We ran r²SCAN+rVV10 on a self-trapped hole in Bi2CaBa2 [Cmc21, No. 36] (remark: no self-trapped carrier was found) and found that its trapping energy is 0.00 eV.
We ran r²SCAN+U+rVV10 on Mn3NaBr8 [C2/m, No. 12] and found that its layer net moment is 14 μB per formula unit, its layer thickness between outermost nuclei is 3.13 Å, its layer spacing in the crystal is 6.15 Å and its shortest contact between layers is 3.74 Å.
We ran r²SCAN with HSE06 band edges on S on Zn's site in Sr2ZnS3 [Pnma] (in the growth that favours it most) (remark: further charges may be stable) and found that its formation energy with Fermi level at valence band top (charge +2) is -0.08 eV, its formation energy with Fermi level at valence band top (charge +1) is 0.67 eV, its formation energy with Fermi level at valence band top (charge 0) is 1.33 eV, its formation energy with Fermi level at valence band top (charge -1) is 2.84 eV and its formation energy with Fermi level at valence band top (charge -2) is 4.57 eV.
We ran HSE06 on the (010) facet of Cd2HgS3 [Cmc21, No. 36] (terminated by Cd2HgS3 over Cd2HgS3, from the bulk band edges) and found that its electron affinity is 4.91 eV.
We ran HSE06 on a vacancy of N next to a vacancy of Si in Si2N2O [Cmc21] (remark: v_N–v_Si(-3) can rearrange into a lower defect; v_N–v_Si(-3) may not be converged; v_N–v_Si can rearrange into a lower defect; v_N can rearrange into a lower defect; v_Si(-4) may not be converged; v_Si can rearrange into a lower defect) and found that its binding energy (positive if they attract) (Fermi level at the conduction band's bottom) is -0.31 eV.
We ran r²SCAN with HSE06 band edges on an indium dopant on a zinc site in spinel zinc thioaluminate and found that its transition level above valence band (+1/-1) is 3.05 eV and its transition level below conduction band (+1/-1) is 0.38 eV.
When the (-111) facet of PtB2S4O16 [P-1, No. 2] (terminated by O over BO) is calculated with r²SCAN+rVV10, the outer atoms move out from slab middle (O) is -0.12 Å.
We ran HSE06 on an yttrium dopant on a hafnium site neighboring a phosphorus dopant on a silicon site in hafnon (hafnium silicate) and found that its binding energy (positive if they attract) (P_Si(+1) + Y_Hf(0) → P_Si–Y_Hf(+1)) is 0.19 eV, its binding energy (positive if they attract) (P_Si(+1) + Y_Hf(-1) → P_Si–Y_Hf(0)) is 0.49 eV and its binding energy (positive if they attract) (P_Si(-1) + Y_Hf(-1) → P_Si–Y_Hf(-2)) is 0.00 eV.
When a fluorine dopant on an oxygen site in Sr3O5C [I4/mcm, No. 140] (Wyckoff site 4c, atomic coordinates 0, 0, 0) is calculated with HSE06 (remark: further charges may be stable), the transition level above valence band (+1/0) is 6.08 eV and the transition level below conduction band (+1/0) is 0.50 eV.
When the (0001) surface of Mn2InCr3Se8 [R-3m] (ending in half a plane of In over Mn, from the bulk band edges) is calculated with r²SCAN, the ionization potential is 5.45 eV.
We ran HSE06 on the (011) surface of BaAu2GeSe4 [I222] (ending in half a plane of Ba over Se, from the bulk band edges) and found that its electron affinity is 2.78 eV.
When the (010) facet of Co2B (dicobalt boride) [Fddd, No. 70] (terminated by Co over Co2B2) is calculated with r²SCAN, the tensile surface stress averaged over directions is 1.1 N/m.